## hydroxylated monoclinic HfO2(001), with 7.6 bridging OH per nm², band of the O-H stretch of hydrogen-bonded OH bonded to two Hf (3 modes per cell) at the reacting site before the step O-H* + MoO2Cl2 → O-MoO2Cl* + HCl, 1.1 nm² cell
PBEsol results
remark: such values missed their lab check in r2SCAN+rVV10
intensity-weighted ⟨ν̃_harm⟩: 3150 cm^-1

## interfacial diffusion of Cl at the Rh(111)/α-quartz SiO<sub>2</sub>(0001) coincidence interface with O termination, 13:4 coincidence cell, rotation angle 13.9°, SiO<sub>2</sub> strained by -1.5% and -1.5%
r2SCAN results
remark: this method missed its lab check; an idealized interface; may depend on the cell's width; metastable, as the host can rebuild around the defect
ΔE for moving the solute from its most stable bulk Rh site to the segregation site (negative = downhill): -3.31 eV